Sc4ZrPd5 in No. 123, Sc-site Mg (Mg_{Sc}) (site 2 of 2), 25% Mg
functional: HSE12
remark: doubtful: it relaxed to a cell whose proportions differ from the given one's by over 8%
D(E) averaged from about 0.4 eV below to about 0.4 eV above E_F: 0.462 states/eV per atom

Ti4NiAl7 in No. 71
functional: GGA-PBEsol
D(E) averaged from about 0.4 eV below to about 0.4 eV above E_F: 0.563 states/eV per atom

CaPt4Si2 in No. 136, neutral vacancy on the Pt sublattice (V_{Pt}), 28-atom cell
functional: GGA-PBEsol
D(E) averaged from about 0.4 eV below to about 0.4 eV above E_F: 0.398 states/eV per atom

Co6NiGe4 in No. 156, neutral vacancy on the Co sublattice (V_{Co}) (site 1 of 6), 33-atom cell
functional: GGA-PBEsol
D(E) averaged from about 0.4 eV below to about 0.4 eV above E_F: 1.005 states/eV per atom
spin polarization around the Fermi energy: -24.71 %
net spin magnetic moment per cell: 7.436 μB
largest on-site spin moment: 1.289 μB